First-principles data

When CaBeGe (calcium beryllium germanide) (space group P63/mmc) is calculated with PBEsol, the net spin moment is 0.0 Bohr magnetons per atom.
When Be3Si4CN6 (space group R3) is calculated with r2SCAN, the net spin moment is 0.0 Bohr magnetons per atom.
We ran rev-vdW-DF2 on HgI2Cl (space group P1) and found that its net spin moment is 0.0 Bohr magnetons per atom.
We ran rev-vdW-DF2 on Br2F3MoNaO (space group C2/m) and found that its net spin moment is 0.0 Bohr magnetons per atom.
We ran r2SCAN+rVV10 on K4In3AlP4 (potassium indium aluminum phosphide) (space group Pm) and found that its net spin moment is 0.0 Bohr magnetons per atom.
When YAgSnTe3 (yttrium silver tin telluride) (space group Imm2) is calculated with HSEsol, the net spin moment is 0.0 Bohr magnetons per atom.
We ran r2SCAN on intermetallic Ho3Zr2Al4 (space group P63/mcm) (remark: 4f moments left out) and found that its net spin moment is 0.3 Bohr magnetons per atom.
When BaIKRbSe3Y (space group P21/m) is calculated with r2SCAN, the net spin moment is 0.0 Bohr magnetons per atom.